First-principles data

α-FeSi₂/Si (110), with segregated Be; r²SCAN; interfacial energy 1.18 J m-2
R-3m YOF(0001) on Fm-3m Al(100); r²SCAN+rVV10 (remark: this method missed its lab check); clamped-ion relative permittivity of the film in the thickness direction 3.11
Nb3Au on SiGe(001); r²SCAN with HSE06 band edges (remark: this method failed its lab check); electron Schottky barrier 0.49 eV; hole Schottky barrier 0.54 eV
SrHg (100)/Pr₂O₂Te (102); r²SCAN+rVV10; shortest film–substrate distance 2.66 Å; interface dipole 1.27 eV
Fm-3m LiBr(100) on I-4 ZnAl2Se4(100); r²SCAN+rVV10 with HSE06 band edges; valence band offset ΔEv (positive if lower in ZnAl₂Se₄) 0.42 eV; conduction band offset ΔEc (positive if lower in ZnAl₂Se₄) 3.33 eV
TaO₂ (110)/YPt₂ (111); r²SCAN+rVV10; work of separation per unit area 2.62 J m-2; shortest film–substrate distance 2.17 Å; work function of TaO₂ minus that of YPt₂ -0.33 eV
ScRu on β-Ga2O3(001); r²SCAN; interfacial energy -2.61 J m-2
ZrSi (001)/BaS₃ (101); r²SCAN+rVV10 (remark: this method failed a lab check: work of separation); work of separation per unit area 1.90 J m-2
amorphous ZrO₂ covered by crystalline Ir₃Pd, interfacial oxygen 4.5 nm⁻²; r²SCAN (remark: a learned potential made the glass); vacuum work function of the separated metal slab 6.280 eV; unrelaxed Wad 2.016 J m-2
cubic CdS (110)/AlInAs₂ (100) [zincblende (110)] stack; r²SCAN+rVV10 with dielectric-dependent hybrid r²SCAN band edges (remark: not checked against measurements); valence band offset ΔEv (positive if lower in AlInAs₂) -1.57 eV; conduction band offset ΔEc (positive if lower in AlInAs₂) -0.56 eV
Pd (001)–CaWO₄ (001) interface; r²SCAN+rVV10; interface spacing 1.88 Å
ZnSnAs₂ (110)/BaS₃ (001) stack; r²SCAN+rVV10 with HSE06 band edges; valence band offset ΔEv (positive if lower in BaS₃) 1.34 eV; conduction band offset ΔEc (positive if lower in BaS₃) -0.46 eV